Simulation summary

1. ZnTe (F-43m), Na on Zn's site at the Te core of the 30° Shockley partial, Burgers vector 1/6⟨112⟩, line along ⟨110⟩, glide plane (111), lowest core structure found, one defect per 17.3 Å of line: HSE06 on r2SCAN geometries (remark: the same calculation in r2SCAN missed its lab check in Si; the core shifts or is rebuilt, so it depends on the defects' spacing; includes the potential of a charged line, which depends on the cell) binding energy to the dislocation (positive if they attract, Fermi level at mid-gap, charge +1 at the core and -1 in the bulk) 0.34 eV, binding energy to the dislocation (positive if they attract, charge -1) 0.23 eV
2. gallium nitride, iron–beryllium defect pair (Fe_{Ga}–Be_{Ga}), charge -1, spin 5/2, about C1 symmetry, nucleus: N with 3 Ga at 1.94 to 1.95 Å and 1 Fe at 1.98 Å, 1.98 Å from the atom with the most spin: hybrid DFT (HSE06) principal ¹⁴N hyperfine value (smallest in size) 4.10 MHz, principal ¹⁴N hyperfine value (middle in size) 4.17 MHz, principal ¹⁴N hyperfine value (largest in size) 7.02 MHz, core-polarization part of the isotropic ¹⁴N hyperfine coupling -1.44 MHz
3. the reaction SiH3Cl* → SiH2Cl* + H* on Si-terminated NiSi2(111) precovered with 7.8 CO per nm², 1.15 nm² cell: r2SCAN+rVV10//rev-vdW-DF2 (remark: the same calculation in rev-vdW-DF2 missed its lab check on clean surfaces' barriers; the layer has a lower arrangement that the search missed; the surface itself rearranges; counts from the reactant's rearranged layer; the layer is metastable) energy of the transition state relative to the gas-phase reactant 0.60 eV, energy of the transition state less that on the clean surface, both relative to the gas 0.33 eV
4. amorphous In-Ga oxide (In:Ga = 3:1), In atom (bonded to 6 O at 2.08 to 2.60 Å), defect-free, quenched sample 5: LAK on r2SCAN geometries (remark: such values missed their lab check, which had only other elements; a learned potential made the glass) quadrupole coupling C_Q of ¹¹⁵In -216 MHz
5. the reaction Ru(EtCp)2* → Ru(EtCp)* + (EtCp)* on Al/Ru-terminated RuAl(110): optB88-vdW//rev-vdW-DF2 (remark: the same calculation in rev-vdW-DF2 missed its lab check; the saddle is mainly another motion than the bond's breaking) activation barrier from the adsorbed reactant 1.93 eV, energy of the transition state relative to the gas-phase reactant 0.58 eV
6. 2 H at a regular Si–Si bond near the interface of SiO₂ on Si₀.₇₅Ge₀.₂₅(001) held at the Si lattice constant by strain, located in Si₀.₇₅Ge₀.₂₅, interface 1 at a distance of 1.6 Å: hybrid DFT (HSE06) (remark: one site in one model; the defect moves or rebonds away from this site; its depth differs with its charge; not checked against measurements) binding energy (positive if bound) relative to 2 free H atoms (charge +1 before and after) 4.75 eV
7. one Sc atom on free-standing monolayer 1H-WSe2 with a vacancy of one W and all its six Se neighbours: RPBE on r2SCAN+rVV10 geometries (remark: not checked against measurements; the empty opening is metastable; leaving the opening costs more) barrier to pass through the sheet from its deepest site 0.50 eV
8. zirconium nitride (Fm3̄m), isolated 2.98 nm thick (100) slab, conduction along [011] at 300 K, 13 atomic planes thick: PBEsol + non-self-consistent spin-orbit coupling on rescaled r2SCAN geometries (remark: not checked against measurements) ballistic conductance per width 39.7 G₀/nm, ballistic conductance per cross-sectional area 1.04 ×10¹⁵ S/m², ratio to the bulk's ballistic conductance per area 0.913, ratio to the bulk's conductivity (at the same constant relaxation time) 0.841
9. MgZnSe2 (P-4m2), Sn on Mg's site, an ordered alloy: r2SCAN+rVV10 with HSE06 band edges (remark: a further charge may be stable) highest stable charge 2 e, lowest stable charge 0.00 e
10. ZnO in the flat-layer P6_3/mmc-type hexagonal structure (planarity imposed), 25% of cation sites occupied by Ca, epitaxially strained to the (0001) plane of the wurtzite phase at +3% biaxial strain, single Zn₃₆Ca₁₂O₄₈ SQS: HSE06 on r2SCAN+rVV10 geometries (remark: not checked against measurements) highest filled level relative to the wurtzite film's (aligned at the anions) 0.09 eV, lowest empty level relative to the wurtzite film's (aligned at the anions) 0.26 eV
11. H interstitial at SiO₂/polar Al₀.₂₅Ga₀.₇₅N interfaces, 0.0 Å into the amorphous SiO2 from interface 2, the N face, (000-1), of Al0.25Ga0.75N against SiO2, bonded to 1 O at charge +1, bonded to 1 N at charge -1, Fermi level at the VBM of Al0.25Ga0.75N, against H2 molecules: HISS (remark: one site in one model; the H stays a proton, with its electrons on the stack's own atoms; not checked against measurements) formation energy (charge 0) 0.70 eV, formation energy (charge -1) 4.26 eV
12. amorphous In-Zn oxide (In:Zn = 1:5), O atom (bonded to 2 In and 3 Zn; 3.96 Å from the defect) at an O vacancy (charge +2; the missing O was bonded to 2 In and 2 Zn; nearest metals In at 2.4 Å, In at 2.5 Å, Zn at 2.6 Å, Zn at 2.6 Å and Zn at 3.4 Å): LAK on r2SCAN geometries (remark: such values missed their lab check; a learned potential made the glass) quadrupole coupling C_Q of ¹⁷O -1.00 MHz